PBEsol run on orthorhombic Sc₂TiO₅ (Cmcm, orthorhombic), +1.6% biaxial strain in the (001) plane (remark: doubtful) finished: hole mass (harmonic mean over directions) = 1.425 m_e
PBEsol run on parawollastonite-type CdSiO₃, +2% uniaxial strain along [010], other dimensions held (remark: doubtful) finished: hole mass (harmonic mean over directions) = 3.046 m_e
rSCAN run on orthorhombic Bi₂O₂S (Pnnm, orthorhombic) finished: hole mass (harmonic mean over directions) = 0.866 m_e
PBEsol run on monoclinic AlNbO₄, +1.6% uniaxial strain along [010], other dimensions held (remark: doubtful) finished: hole mass (harmonic mean over directions) = 2.948 m_e
TASK run on rhombohedral NaNCO (R3m, rhombohedral), -2.4% biaxial strain in the (0001) plane finished: hole mass (harmonic mean over directions) = 2.299 m_e
LDA run on Cs3RbSe2 (Ibam) (remark: doubtful) finished: hole mass (harmonic mean over directions) = 2.550 m_e
PBEsol run on triclinic BaSbH (P1, triclinic), +1.5% biaxial strain in the (010) plane (remark: doubtful: the gap is so narrow that the bands may be inverted) finished: hole mass (harmonic mean over directions) = 0.544 m_e
AM05 run on CsCl-type CaO, at 2 GPa finished: hole mass (harmonic mean over directions) = 0.696 m_e